Calculated properties

formula & symmetry & case & theory & remark & result \\
\hline
pair of neutral Ge and Ta atoms in vacuum & - & lowest unrestricted SCF solution located & scalar-relativistic r2SCAN & - & total spin squared ⟨S²⟩ at an interatomic distance of 0.35 Å 0.76; total spin squared ⟨S²⟩ at an interatomic distance of 0.4 Å 0.76; total spin squared ⟨S²⟩ at an interatomic distance of 0.45 Å 0.75; total spin squared ⟨S²⟩ at an interatomic distance of 0.5 Å 0.76; total spin squared ⟨S²⟩ at an interatomic distance of 0.6 Å 0.76; total spin squared ⟨S²⟩ at an interatomic distance of 0.7 Å 0.75 \\
S segregant at the N-terminated Mo(110)/TiN(111) coincidence interface & - & one solute per 0.98 nm² of interface, lattice-matched at 14:13 surface cells with a 0.8° twist, mismatch strain of 0.2% and -2.7% taken up by TiN & DFT (PBEsol) & the same calculation in r2SCAN missed its lab check; an idealized interface, with no sites tried inside the TiN; the fracture surfaces are metastable & Rice-Wang change in work of separation per solute atom, solute on the Mo fracture surface (negative if embrittling) -4.27 eV \\
gas-phase ion-pair formation e⁻ + C3H8 → iPr⁺ + H⁻ + e⁻ & - & parent molecule: propane & B2GP-PLYP-D3(BJ)//ωB97X-D3(BJ) & not checked against measurements & thermochemical threshold at 0 K 10.88 eV \\
Si(100)-(2×1), with one H on each dimer atom & - & reaction Si-H* + Si(nPr)(OMe)3 → Si-OMe* + SiH(nPr)(OMe)2 (Si(nPr)(OMe)3 = trimethoxy(propyl)silane), 1.18 nm² cell, gas at 10 Pa & transition-state theory on HSE06-D3(BJ)//r2SCAN+rVV10 & r2SCAN+rVV10 missed its lab check on sticking probabilities & Arrhenius activation energy of the surface reaction starting from the adsorbed state at 250 °C 1.28 eV; log10 of the forward rate constant from the adsorbed state (s⁻¹) at 250 °C -2.8; log10 k$_r$ (reverse reaction, k$_r$ in s⁻¹) at 250 °C 1.7; log10 γ (γ = reaction probability per collision) at 250 °C -15.6 \\
a-Si$_3$N$_4$ slab terminated by NH$_2$ (4.3 nm⁻²) and NH (4.3 nm⁻²) & - & reaction MoCl5 → MoCl5* (in which the surface's Si-N bond parts), slab cell with a surface area of 1.16 nm² & r2SCAN+rVV10 & one patch of a glass that a learned potential made; the slab has a lower form & Cl–Si separation at the saddle point for the bond that forms 2.31 angstrom; Si–N separation at the saddle point for the bond that breaks 2.25 angstrom; lower bound on the imaginary frequency of the transition state 165 cm-1 \\
fcc Rh(111) / 6 atomic planes of Ta-terminated anti-CdI2-type Ta2N(0001) / fcc Rh(111) junction & - & bottom/middle/top, surface cell ratio 4:3:4, ε$_{max}$ = 0.6%, in-plane rotation of close-packed rows between adjacent crystals 30° (lower interface), 30° (upper interface), leads co-oriented & PBEsol + Landauer transport & the same calculation in r2SCAN missed its lab check on sharp joins of pure metals; an idealized interface & specific resistance (resistance × area) 1.23 fΩ m²; mean electron reflectivity 73.2 %; Landauer G/A 0.5941 ×10¹⁵ S/m² \\
the gas-phase reaction PH2(hmds) → PH + SiMe3(NHSiMe3) & - & hmds: bis(trimethylsilyl)amido & transition-state theory on ωB97M-V//PBE0-D3(BJ) & not checked against measurements; the products need a change of spin & log10 of the first-order rate coefficient at the high-pressure limit, in s⁻¹, at 200 °C -12.0; log10 of the first-order rate coefficient at the high-pressure limit, in s⁻¹, at 300 °C -7.5; log10 of the first-order rate coefficient at the high-pressure limit, in s⁻¹, at 400 °C -4.4 \\
amorphous phase of In-Ga-Zn-O with 1:1:2 cation stoichiometry & - & O atom (bonded to 1 In, 1 Ga and 1 Zn at 1.83 to 2.11 Å), quenched, defect-free, sample ID 3 & HSE06 on r2SCAN geometries & such values missed their lab check; a learned potential made the glass & ¹⁷O quadrupole coupling constant (C_Q) -2.56 MHz \\
atomic O adsorbed on Ru(0001) precovered with 1.3 dmbd per nm² & - & 1.59 nm² cell, dmbd: 2,3-dimethylbutadiene & r2SCAN+rVV10//rev-vdW-DF2 & the same calculation in rev-vdW-DF2 missed its lab check on clean surfaces & ΔE$_{form}$ (ref. H$_2$O(g) and H$_2$(g)) -0.77 eV \\
amorphous InGaZnO4 (cooled at 3 K/ps) & - & In atom (bonded to 5 O; to 6 O without the defect; 2.69 Å from the defect) at an O vacancy holding one H (charge +1; as H on metal; the missing O was bonded to 3 In and 1 Zn; nearest metals Zn at 2.0 Å, In at 2.0 Å, In at 2.7 Å, In at 3.1 Å and Ga at 3.3 Å) & DFT (r2SCAN) & such values missed their lab check, which had only other elements; a learned potential made the glass & ¹¹⁵In quadrupolar coupling constant C_Q -130 MHz; asymmetry parameter of the nuclear quadrupole interaction 0.49 \\
the aqueous cleavage of the Si-H bond of SiH(GeH3)F-H (a cluster model of SiGe) by HF & - & 3 further explicit waters, etchant at 1 mol/L, associative path & PBE0-D3(BJ)/SMD//B3LYP-D4 & this method missed its lab check; the change with temperature is unreliable & log10(k$_{Eyring}$/s⁻¹) per bond at 80 °C with 1 mol/L etchant 3.1 \\
amorphous phase of In-Ga-Zn-O with 3:2:1 cation stoichiometry & - & O atom (bonded to 1 In, 1 Ga and 1 Zn; 3.07 Å from the defect) at an O vacancy holding one H (charge +1; as H on metal; the missing O was bonded to 3 In and 1 Ga; nearest metals In at 1.9 Å, In at 2.2 Å, In at 2.6 Å, Ga at 2.7 Å and In at 3.8 Å) & DFT (r2SCAN) & such values missed their lab check; a learned potential made the glass & ¹⁷O quadrupole coupling constant (C_Q) 5.43 MHz; asymmetry parameter of the nuclear quadrupole interaction 0.25 \\
bare TiN(100) & - & reaction Ru(EtCp)2 → C14H17Ru* + H* (by C-H scission, on the surface's metal atoms; Ru(EtCp)2 = bis(ethylcyclopentadienyl)ruthenium) at a full inhibitor layer of CF3COOH (bound by CF3COOH → C2O2F3* + ½ H2; 5.6 per nm²), 1.78 nm² cell, gas at 10 Pa & transition-state theory on r2SCAN+rVV10 & not checked against measurements; from a constrained structure, not a true saddle; with estimated vibrations & Arrhenius activation energy of the surface reaction starting from the adsorbed state at 250 °C 4.05 eV; log10 of the attempt frequency for reaction from the adsorbed state in s⁻¹ at 250 °C 13.5; log10 of the forward rate constant from the adsorbed state (s⁻¹) at 250 °C -25.5; log10 γ (γ = reaction probability per collision) at 250 °C -37.8 \\
CH$_3$C(O)CHCCH$_2$ adsorbed on Si-terminated IrSi(011) (axes b < a < c) & - & - & rev-vdW-DF2 & this method missed its lab check on binding energies & free energy of adsorption with harmonic vibrational contributions at 200 °C and 10 Pa -1.35 eV; free energy of adsorption with harmonic vibrational contributions at 300 °C and 10 Pa -1.03 eV; free energy of adsorption with harmonic vibrational contributions at 400 °C and 10 Pa -0.70 eV \\
gas-phase dissociative ionization e⁻ + ZnCl(NEt2) → ZnCl⁺ + NEt2 + 2 e⁻ & - & - & PBE0-D3(BJ)//ωB97X-D3(BJ) & not checked against measurements & thermochemical threshold at 0 K 11.79 eV \\
Ti & P6$_3$/mmc, No. 194 & Ag$_{\mathrm{i}}$ diffusion & RPBE on r2SCAN geometries & the same calculation in r2SCAN missed its lab check & E$_{saddle}$,max − E$_{sub}$ 3.14 eV \\